{"compound": "NbRh4Sb", "space_group": "I4/mmm, tetragonal", "method": "r2SCAN meta-GGA", "formation energy from the elements [eV atom⁻¹]": -0.5}